Compound	System	Functional	Remark	Result
interstitial O near the a-HfO2/a-InGa3Zn2O8 interface	0.0 Å deep into amorphous HfO2 (interface 2), Q = +2 bonded to 2 O, Q = -2 bonded to 2 Hf + 1 In + 1 Zn	TASK	one site in one model; one charge is only metastable; the glass itself may hold the carrier; its depth differs with its charge; the same calculation in HSE06 missed its lab check	ε(+2/+1) − E_VBM, a-InGa3Zn2O8 -0.73 eV
near-interface N_O in an a-Al2O3/a-InGa3Zn2O8 stack	depth in a-InGa3Zn2O8 = 2.5 Å, relative to interface 1	HSE06	one site in one model; a metastable level; this method missed its lab check	ε(0/-1) − E_VBM, a-InGa3Zn2O8 1.65 eV